| Crystal | Symmetry | System | Functional | Remark | Calculated E_gap [eV] |
|---|---|---|---|---|---|
| PbₓFe₁₋ₓS (x = 0.75) | Fm3̄m | configurationally random alloy | HSE06 | The cell didn't keep the structure that is given, since its atoms lie 0.40 Å (rms) from their sites and it was strained by 4%, so its values are those of a distorted form | 1.11 |
| Th2Re2Si2C | C2/m | - | r2SCAN | - | 0.00 |
| MgₓZn₁₋ₓWO₄ (x = 0.25) | P2/c | configurationally random alloy | HSE06 | - | 4.52 |
| ZrₓMn₁₋ₓO₂ (x = 0.875) | P2₁/c | configurationally random alloy | HSE06 | - | 3.01 |
| Pt₂SbTe₂ | P6₃/mmc | - | r2SCAN+rVV10 | - | 0.00 |
| MnₓFe₁₋ₓSiO₃ (x = 0.5) | P2₁/c | configurationally random alloy | HSE06 | - | 3.30 |
| PbₓSr₁₋ₓSe (x = 0.756) | Fm3̄m | configurationally random alloy | HSE06 | - | 1.60 |
| InₓAl₁₋ₓN (x = 0.75) | P6₃mc | configurationally random alloy | HSE06 | - | 1.52 |
| Ba₂PdCu | R3m | - | r2SCAN+rVV10 | - | 0.00 |
| PbₓY₁₋ₓTe (x = 0.733) | Fm3̄m | configurationally random alloy | HSE06 | The cell didn't keep the structure that is given, since its atoms moved up to 1.7 Å from their sites, so its values are those of a distorted form | 0.73 |
| Hg(PF6)Br | P1 | - | r2SCAN+rVV10 | - | 2.32 |
| SiGeON₂ | Cmc2₁ | configurationally random alloy | HSE06 | - | 5.36 |
| ScZr₄N₅ | I4/m | - | r2SCAN | - | 0.00 |
| InₓSc₁₋ₓTaO₄ (x = 0.75) | P2/c | configurationally random alloy | HSE06 | - | 5.38 |
| Ta₂O₄.₆₆₇Se₀.₃₃₃ | C2/c | configurationally random alloy | HSE06 | The cell didn't keep the structure that is given, since its atoms moved up to 0.9 Å from their sites, so its values are those of a distorted form | 1.99 |
| BaCoP | P4/nmm | - | r2SCAN+rVV10 | - | 0.00 |
| CdGeₓSi₁₋ₓP₂ (x = 0.25) | I4̄2d | configurationally random alloy | HSE06 | - | 2.00 |
| NaTcCl₅ | C2/c | - | r2SCAN+rVV10 | - | 1.29 |
| Ca2Ir2B | Immm | - | r2SCAN | - | 0.00 |
| AgAl(Te₁₋ₓSₓ)₂ (x = 0.104) | I4̄2d | configurationally random alloy | HSE06 | - | 2.04 |
| rocksalt MnN | - | - | r2SCAN | - | 0.00 |
| Hf₄NbC₄ | I4/m | - | r2SCAN | - | 0.00 |
| Cu₂HgGe₀.₂₆₇Sn₀.₇₃₃S₄ | I4̄2m | configurationally random alloy | HSE06 | - | 0.79 |
| ZrₓMn₁₋ₓO₂ (x = 0.938) | P2₁/c | configurationally random alloy | HSE06 | - | 3.22 |